Simulation summary

We ran DFT (r2SCAN) on La₂Cu₃ZnGa₄ in P4̄m2 and found that its electrons per atom (filled shells, La 5d) is 2.3, its band centre from the Fermi level (filled shells, La 5d) is -2.26 eV, its electrons per atom (filled shells, La 4f) is 0.2, its band centre from the Fermi level (filled shells, La 4f) is -1.65 eV, its electrons per atom (filled shells, Cu 3d) is 9.7 and its band centre from the Fermi level (filled shells, Cu 3d) is -3.21 eV.
We ran DFT (r2SCAN) on ScMg₂Au in P4mm and found that its permittivity at 633 nm (ε1) is -11 and its permittivity at 633 nm (ε2) is 18.
We ran GW (G0W0 from r²SCAN) on Ca₄Bi₂O₉ in P3̄c1 and found that its calculated band gap is 3.59 eV.
We ran r²SCAN+rVV10 on Na₂Y₂HfSe₆ in C2/m and found that its electron mass (along b) is 0.45 m_e, its electron mass (at 9° from the normal to the bc plane) is 0.56 m_e and its electron mass (at 9° from c) is 0.94 m_e.
When NiPt₂ in P2₁/c is calculated with DFT (r2SCAN), the states at the Fermi level is 0.85 per eV per atom.
We ran DFT (r2SCAN) on La₅Cu₂Au₃Al₁₅ in I4mm (remark: metallic, and in good metals electrons carry most of the heat) and found that its bulk over shear modulus is 1.61, its longitudinal sound speed is 5.24 km/s, its transverse sound speed is 3.05 km/s, its mean sound speed is 3.39 km/s, its Debye temperature is 369 K and its minimum lattice thermal conductivity is 0.85 W/(m K).
We ran r²SCAN+U+rVV10 on NiICl₄ in C2/c and found that its magnetisation is 0.074 T and its spin polarisation at Fermi level is 97 %.
When AgHg₂GaS₄ in I4̄2m is calculated with DFT (r2SCAN), the electron mass (in the ab plane) is 0.10 m_e and the electron mass (along c) is 0.096 m_e.
We ran r²SCAN + SOC on KNaZrS₃ in C2/c and found that its valence spin splitting is 0.00 meV, its valence spin splitting coefficient α is 0.00 eV Å, its conduction spin splitting is 0.00 meV and its conduction spin splitting coefficient α is 0.00 eV Å.
When NiPd₃Te₂ in Ibam is calculated with DFT (r2SCAN), the plasma frequency is 4.40 eV, the rms Fermi velocity is 4.61 ×10⁵ m/s, the resistivity times mean free path is 12.2 ×10⁻¹⁶ Ω m², the lowest plasma frequency is 3.34 eV, the highest plasma frequency is 5.14 eV and the resistivity times mean free path along best axis is 9.21 ×10⁻¹⁶ Ω m².
We ran r²SCAN+rVV10 on C24H20AlCl4P in I-4 and found that its mean electron effective mass is 7.60 m_e.
When LiPaNi4 in F-43m is calculated with DFT (r2SCAN), the states at the Fermi level is 0.27 per eV per atom.
When AsS in C2/m is calculated with r²SCAN+rVV10, the mean Bader charge (As) is 0.58 e and the mean Bader charge (S) is -0.58 e.
When Na₂Mn₂Fe(PO₄)₃ in C2 is calculated with r²SCAN+U, the site moments (Fe) is -4.00 μB.
When LaCu2Al in P63/mmc is calculated with DFT (r2SCAN), the mean Bader charge (La) is 1.40 e, the mean Bader charge (Cu) is -1.20 e and the mean Bader charge (Al) is 1.01 e.
When Y₂SnSe in R3̄m is calculated with r²SCAN+rVV10, the nearest neighbours (Y–Se) is 2.98 Å and the nearest neighbours (Y–Sn) is 3.02 Å.